Computed values

SnCl4 adsorbed on bare anatase TiO2(101), coverage 0.86 per nm², intact by r²SCAN+rVV10 -> Bader net charge on the adsorbed molecule or its fragments -0.04 e, vacuum-level change caused by the adsorbate 0.53 eV
butanal adsorbed on bare W(110), coverage 0.88 per nm², intact by r²SCAN+rVV10 -> E_def,surf 0.27 eV, deformation energy of the adsorbate 2.61 eV, interaction energy of the deformed adsorbate and surface -5.64 eV, Ec^nl contribution to E_ads -0.52 eV
free pair of neutral silicon and tellurium atoms, lowest electronic state found, relative to the separate atoms by scalar-relativistic CCSD(T) (remark: not checked against measurements) -> interatomic potential energy U(r) at r = 0.7 Å 493.9 eV, interatomic potential energy U(r) at r = 0.8 Å 301.4 eV, interatomic potential energy U(r) at r = 0.9 Å 189.1 eV, interatomic potential energy U(r) at r = 1 Å 123.0 eV, interatomic potential energy U(r) at r = 1.1 Å 82.21 eV, interatomic potential energy U(r) at r = 1.2 Å 55.52 eV
[Ag(C3H4N2)(OH)](aq), linear, singlet, ligand bound by 1 ring N, protonated at ring N; ligand, in any protonation state: imidazole by B3LYP-D4/C-PCM with 12 explicit outer waters -> mean Ag–N_ring bond distance 2.090 Å, ⟨r(Ag–OOH)⟩ 2.078 Å, number of H-bonds donated to outer-shell waters 2, number of H-bonds accepted from outer-shell waters 2
Zr(CH3NCH2)(N(CH3)2)2Cp adsorbed on Si-terminated ZrSi2(021) (axes c < a < b) by r²SCAN+rVV10//rev-vdW-DF2 (remark: the same calculation in rev-vdW-DF2 missed its lab check) -> E_f (vs. Zr(s), CH4(g), NH3(g), H2(g)) 8.28 eV
amorphous HfO2 surface bearing 6.7 OH groups per nm², MoCl5 adsorbed on a full inhibitor layer of ethanol (bound by EtOH + OH* → C2H5O* + H2O; 5.9 per nm²), less one molecule per cell,, 1.19 nm² cell by transition-state theory on r²SCAN+rVV10 (remark: not checked against measurements; its electronic state is in doubt; one patch of a glass that a learned potential made; the adsorbed precursor has a lower state, perhaps behind a barrier; with estimated vibrations) -> Ea(molecular desorption, 400 °C) in the Arrhenius rate law 0.55 eV, log10 of the pre-exponential factor for molecular desorption in s⁻¹ at 400 °C 16.5, log10 k_des (k_des in s⁻¹) for desorption of the intact molecule at 250 °C 11.2, log10 k_des (k_des in s⁻¹) for desorption of the intact molecule at 400 °C 12.4, log10 k_des (k_des in s⁻¹) for desorption of the intact molecule at 550 °C 13.2
free-standing (110) film of 3 cation layers cut from zinc blende (F-43m) AlN, indexed on a 4.4 × 4.4 × 4.4 Å cell, bare by r²SCAN+rVV10 (remark: not checked against measurements) -> magnitude of the cation off-centring relative to the anions, parallel to the surface, at the centre of the film 0.106 Å, out-of-plane polar displacement of cations relative to anions at the film centre (magnitude) 0.000 Å
gas-phase dissociative ionization e⁻ + Y(EtCp) → Y⁺ + EtCp + 2 e⁻ by r²SCAN-D4//ωB97X-D3(BJ) (remark: not checked against measurements; a ground state's spin is unsure) -> thermodynamic threshold energy at 0 K 9.78 eV
gas-phase dissociative electron attachment e⁻ + TiCl3(OtBu) → TiCl2(OtBu)⁻ + Cl by r²SCAN-D4//ωB97X-D3(BJ) (remark: not checked against measurements) -> thermodynamic threshold energy at 0 K 3.20 eV
amorphous In-Zn-O with In:Zn = 1:1, In atom (bonded to 6 O at 2.12 to 2.34 Å) (the lower in coupling of 2 such), defect-free, quenched sample 4 by r²SCAN with semicore states (remark: such values missed their lab check, which had only other elements; a learned potential made the glass) -> ¹¹⁵In NMR quadrupolar coupling parameter C_Q 177 MHz
Nb1 Pd2 [Immm], (010) top surface, current along [100], single crystal with fully diffuse surfaces by r²SCAN + a Boltzmann size-effect model (remark: not checked against measurements; its bulk resistivity comes from a calculation that missed its lab check) -> electrical resistivity as a 5 nm thin film at 295 K 15.7 μΩ-cm, electrical resistivity as a 10 nm thin film at 295 K 12.6 μΩ-cm, electrical resistivity as a 20 nm thin film at 295 K 11.0 μΩ-cm
β-Si3N4(0001) with 6.0 OH and 6.0 NH per nm², reaction O-H* + HfCp2Cl2 → O-Hf(C5H5)Cl2* + CpH (HfCp2Cl2 = dichlorobis(cyclopentadienyl)hafnium), 1.50 nm² cell by r²SCAN+rVV10 (remark: the slab has a lower form) -> product-state length of the newly formed Hf–O bond 1.92 Å
amorphous SiO2 with 4.1 OH per nm², surface O atom (bonded to Si, and to Hf of the adsorbate; 0.3 Å below the adsorbate-free surface's top heavy atom; one of 2 alike) beside the adsorbed product of the step O-H* + O-Hf(OH)3* → (O)2Hf(OH)2* + H2O (earlier: HfCl4 binds at O-H and loses Cl as HCl, then H2O replaces the grafted group's Cl with OH, releasing HCl (three times)), coverage 0.69 per nm² by r²SCAN+rVV10 (remark: one small patch, and a learned potential made the glass; the surface is metastable, as it has a lower form; the product may have lower forms) -> bond distance R(O–Si) 1.61 Å, surface–adsorbate O–Hf bond length 2.00 Å
free pair of neutral helium and sulfur atoms, lowest electronic state found, relative to the separate atoms by scalar-relativistic CCSD(T) (remark: not checked against measurements) -> interatomic potential energy U(r) at r = 1.2 Å 3.141 eV, interatomic potential energy U(r) at r = 1.3 Å 2.405 eV, interatomic potential energy U(r) at r = 1.4 Å 2.003 eV, interatomic potential energy U(r) at r = 1.5 Å 1.779 eV, interatomic potential energy U(r) at r = 1.6 Å 1.646 eV, interatomic potential energy U(r) at r = 1.8 Å 1.140 eV
bond scission in Ti(CH3)2* giving Ti(CH3)* and CH3* on C49-TiSi2(021) terminated by Si atoms (lattice constants a < c < b) by harmonic transition-state theory on optB88-vdW//rev-vdW-DF2 (remark: the same calculation in rev-vdW-DF2 missed its lab check on barriers; a bond is so stretched that an adsorbate may be little more than its pieces; the path may not begin at the reactant's pose; DFT didn't follow the whole path) -> lg(k_fwd/s⁻¹) at 200 °C 11.7, lg(k_fwd/s⁻¹) at 300 °C 12.0, lg(k_fwd/s⁻¹) at 400 °C 12.1
Cu [Fm-3m], Al-Si pair (Al on Cu's site and Si on Cu's site), 108-site supercell, 3.61 Å apart, on lattice sites 3.57 Å apart, sharing 4 host neighbours by r2SCAN meta-GGA -> nearest Si–Cu separation 2.51 Å, displacement of Si from the ideal lattice site 0.02 Å
bare β-Ga2O3(010), ligand transfer O* + COCl2 → O-COCl* + Cl*, which hands Cl to a top Ga atom (originally bonded to 3 O), 1.37 nm² cell by ωB97M-V//r²SCAN+rVV10 (remark: not checked against measurements; the surface is metastable, as it has a lower form) -> adsorption energy of the unreacted molecule (negative = exothermic) -1.01 eV, reaction energy with the separated reactants as the zero of energy -3.09 eV, energy of reaction at the most stable site found, referenced to the separated reactants -3.89 eV
amorphous Al2O3 bearing 7.2 OH groups per square nanometer, C atom (bonded to N and 2 C; one of 2 alike) of intact adsorbed benzotriazole, coverage 0.90 per nm² by r²SCAN on r²SCAN+rVV10 geometries (remark: one small patch, and a learned potential made the glass; the surface is metastable, as it has a lower form) -> ground-state Bader charge of C 0.45 e, C Bader charge (core-hole state, incl. hole charge) -0.81 e, adsorbate Bader electron gain in the core-hole state (overstates charge transfer) 0.11, highest minus lowest initial-state C 1s core-level shift (CLS) among like atoms 0.29 eV
gas-phase reaction AsH2(OH) → AsH + H2O by ωB97M-V//PBE0-D3(BJ) (remark: not checked against measurements) -> ΔH(298 K) of reaction 117.8 kJ mol⁻¹, G(products) − G(reactants) at 298 K and 1 bar 78 kJ mol⁻¹, G(products) − G(reactants) at 500 K and 1 bar 51 kJ mol⁻¹, G(products) − G(reactants) at 700 K and 1 bar 24 kJ mol⁻¹
phase change Ga2Br6 (solid) → Ga2Br6 (gas), molecular crystal, space group P21/c, 2 formula units per primitive cell by rev-vdW-DF2 (remark: this method missed its lab check on differences between like compounds; this functional's sublimation energies depend on the pseudopotentials) -> electronic sublimation energy (no vibrational corrections) 100.4 kJ mol⁻¹, ΔH_subl at T = 298 K 95.5 kJ mol⁻¹, E(unrelaxed isolated molecule) − E(crystal per molecule) 100.8 kJ mol⁻¹, energy change upon gas-phase geometry optimization of a molecule extracted from the crystal -0.4 kJ mol⁻¹
InGaZnO4 (amorphous, low density, 5.24 g/cm³), O atom (bonded to 2 In and 1 Ga; 3.88 Å from the defect) at interstitial H (charge +1; as a hydroxyl; nearest metals Zn at 2.4 Å, In at 2.6 Å, Zn at 2.6 Å, Zn at 2.8 Å and In at 2.9 Å) by r2SCAN meta-GGA (remark: such values missed their lab check; a learned potential made the glass) -> ¹⁷O quadrupole coupling C_Q (eQV_zz/h) 5.68 MHz, quadrupolar asymmetry parameter ηQ 0.37
interstitial B at the coincidence interface of RuAl(110) with Ti-terminated TiN(111), one solute atom per 1.64 nm², matched at 13:21 surface cells, rotated by 11.3°, TiN strained by 1.7% and -1.2% by GGA-PBEsol (remark: the same calculation in r2SCAN missed its lab check; an idealized interface, with no sites tried inside the TiN; the conductor would break within itself first) -> Rice-Wang change in work of separation per solute atom, solute on the RuAl fracture surface (negative if embrittling) -0.04 eV
the gas-phase dissociation Y(NH2) → Y + NH2 by CCSD(T)//ωB97X-D3(BJ) (remark: not checked against measurements; an atom's spin-orbit lowering may be too small) -> bond dissociation energy at 0 K 4.36 eV
Ba-doped SrTiO3 perovskite (1 Ba replacing Sr per 4 f.u.), stress-free, space group Pmm2, pseudocubic axes a ≤ b ≤ c by DFT-LDA (remark: not checked against measurements; a lower form of the perovskite cell exists; its symmetry isn't settled; omits the quantum motion that keeps real SrTiO3 non-polar; includes local shifts around the defects) -> mean polar displacement Δ_Ti along a 0.000 Å, mean polar off-centring of titanium along the b axis 0.042 Å, mean polar displacement Δ_Ti along c 0.042 Å